Simulation summary

MACE-MPA-0 (machine-learned potential) predicts that Na8O12Sn3Ti [C2, #5] has a transverse elastic wave velocity in the polycrystal of 3.456 km s⁻¹ and a Debye characteristic temperature from elastic data of 493.4 K.

r²SCAN predicts that Ge on the Al site in wurtzite aluminium arsenide [P6_3mc, #186] (5.56% Ge) has an a-axis lattice constant of 4.018 Å, a lattice parameter c of 6.577 Å, a mean dopant-site bond length (CN = 4) of 2.529 Å and a volumetric strain based on volume per atom of 0.512 %.

GGA-PBEsol gives neutral Al on the In site (site 3 of 4) in AlAsIn4P4 [Cm, #8] (30-atom cell, from the pure elements) a ΔEf of -0.63 eV.

GGA-PBEsol predicts that the (1 0 0) face of MoW [Cmmm, #65] (9.4 Å film) has an E_vac − EF of 4.14 eV.